When AsVO4 (Cmcm) is calculated with LDA+U, the magnetization M is 0.33 Bohr magnetons per atom. When MnTe (P63/mmc) is calculated with vdW-DF, the magnetization M is 0.00 Bohr magnetons per atom. When HfZrVTe₆ (P3m1) (+1.5% [11̄00] uniaxial strain) is calculated with PBE+D3(BJ), the magnetization M is 0.14 Bohr magnetons per atom. We ran PBE on a sheet of RuBr3 and found that its magnetization M is 0.25 Bohr magnetons per atom. When monoclinic Cr₃Se₄ (C2/m) (-1% [010] uniaxial strain) is calculated with MS2, the magnetization M is 1.42 Bohr magnetons per atom. When KFe₂BiAs (I4mm) ((100) biaxial strain, ε_∥ = +2.25%, ε_⊥ = 0) is calculated with PBEsol, the magnetization M is 0.72 Bohr magnetons per atom. When IrCo₂Ga₃ (P4/mmm) (under 6 GPa pressure) is calculated with PBE, the magnetization M is 0.09 Bohr magnetons per atom. When LuNiF₆ (P4₂/mcm) is calculated with PBE+U, the magnetization M is 0.38 Bohr magnetons per atom. When Cr₂Si (P3̄m1) is calculated with r2SCAN (remark: doubtful), the magnetization M is 0.66 Bohr magnetons per atom. When MnSbTe₃ (C2/m) is calculated with vdW-DF-C09, the magnetization M is 0.00 Bohr magnetons per atom. We ran PBE on NiPd (P6̄m2) (same cell size and shape as NiCu) and found that its magnetization M is 0.48 Bohr magnetons per atom. When Cr₂TiS₄ (C2/m) (-2% [001] uniaxial strain) is calculated with PBEsol, the magnetization M is 0.83 Bohr magnetons per atom. When Rb₂PdNi₃O₆ (C2/m) is calculated with PBE+U, the magnetization M is 0.17 Bohr magnetons per atom. We ran PBEsol on Co₅Pd (P3̄m1) (-1.6% [11̄00] uniaxial strain) and found that its magnetization M is 1.40 Bohr magnetons per atom. When Fe4Co5Pd (Cmmm) is calculated with PBE, the magnetization M is 1.94 Bohr magnetons per atom. We ran AM05 on Sr₂TiFeO₆ (Fm3̄m) (same cell size and shape as Sr₂HfFeO₆) and found that its magnetization M is 0.34 Bohr magnetons per atom.